crystal & space group & system & functional & remark & E$_{surf}$ [J m⁻²] \\
\hline
AlCo$_2$Fe$_2$(0001) surface & R-3m & 12.3 Å film & r2SCAN & - & 2.67 \\
ordered Rb$_{0.5}$K$_{2.5}$As(11-20) surface & P3m1 & 11.5 Å film & HSEsol & doubtful: it includes the strain energy of another functional's geometry & 0.26 \\
Al$_5$Cu$_4$Co(010) surface & C2/m & 8.0 Å film & MACE-MPA-0 (machine-learned potential) & - & 1.42 \\
Sn$_3$CuNi$_3$(010) surface & Cm & 8.1 Å film & HSE06 & doubtful: it includes the strain energy of another functional's geometry & 1.13 \\
Sr3Pt4Ge2 & C2/m & (110) surface, 7.9 Å film & HSEsol & doubtful: it includes the strain energy of another functional's geometry & 1.02 \\
NbTa$_2$Ge$_2$(100) surface & P4/mbm & 10.2 Å film & HSE06 & doubtful: it includes the strain energy of another functional's geometry & 2.27 \\
Sn$_2$Au$_3$(010) surface & Fdd2 & 3.5 Å film & PBEsol & - & 0.74 \\
Ag2GaS3 & Cc & (010) surface, 6.0 Å film & PBEsol & - & 0.50 \\
NaCaP & F-43m & (110) surface, 19.0 Å film & PBEsol & - & 0.64 \\
Hf2ZrN & Cmmm & (100) surface, 9.6 Å film & r2SCAN & - & 1.89 \\
Ru$_4$VHf$_5$(110) surface & P4/mmm & 9.1 Å film & HSE06 & doubtful: it includes the strain energy of another functional's geometry & 2.16 \\
SnAg$_2$RaSe$_4$(100) surface & I222 & 10.5 Å film & BEEF-vdW & doubtful: it includes the strain energy of another functional's geometry & 0.31 \\
Pt$_2$TiZrSi$_2$(11-20) surface & R3m & 8.4 Å film & PBEsol & - & 2.20 \\
YScO3 & R-3 & (10-11) surface, 18.2 Å film & r2SCAN & - & 1.82 \\
ZnLi$_4$N$_2$(11-20) surface & R-3m & 3.6 Å film & r2SCAN & - & 0.78 \\
PbGe2F6 & C2/m & (010) surface, 10.4 Å film & r2SCAN & - & 0.06 \\
Co$_2$CrGe Heusler alloy(110) surface & - & 4.0 Å film & r2SCAN & doubtful: it includes the strain energy of another functional's geometry & 2.17 \\
Ba$_2$CdAsBi(100) surface & Cmc2$_1$ & 7.1 Å film & HSE06 & - & 0.63 \\
GaZr$_2$N(11-20) surface & R3m & 8.1 Å film & r2SCAN & - & 1.83 \\
Ba3Sr2Pd & Immm & (100) surface, 8.7 Å film & r2SCAN & - & 0.44 \\
TiAgIn & C2/m & (001) surface, 9.6 Å film & PBEsol & doubtful: a label or description may not fit the structure that was computed & 1.25 \\
Al$_3$InP$_3$As(010) surface & Cm & 9.9 Å film & HSE06 & - & 0.85 \\
AlCuAgTi(110) surface & P4mm & 8.0 Å film & r2SCAN & - & 1.59 \\
Ni$_2$YMgSi$_2$(11-20) surface & P-3m1 & 4.0 Å film & PBEsol & - & 1.55 \\
Cu$_4$Ag$_2$Pt(11-20) surface & R3m & 5.4 Å film & HSE06 & doubtful: it includes the strain energy of another functional's geometry & 1.30 \\
Al$_3$IrCa$_3$Si$_2$(10-10) surface & P-62m & 5.9 Å film & rVV10 & - & 1.21 \\
CuBiSF2 & Cmcm & (110) surface, 7.3 Å film & r²SCAN+SOC & doubtful: it includes the strain energy of another functional's geometry & 0.24 \\
NiAgCu2 & R3m & (11-20) surface, 5.3 Å film & HSE06 & doubtful: it includes the strain energy of another functional's geometry & 1.13 \\
AuIn2SnBi & P3m1 & (11-20) surface, 9.0 Å film & TM & doubtful: it includes the strain energy of another functional's geometry & 0.66 \\
NiHfSc(001) surface & Pnma & 3.8 Å film & r²SCAN+rVV10 & - & 1.85 \\
AlAuV$_4$C$_2$(11-20) surface & P-6m2 & 5.8 Å film & r2SCAN & - & 2.78 \\
BaCaSn & Pnma & (010) surface, 7.9 Å film & HSE06 & - & 0.69 \\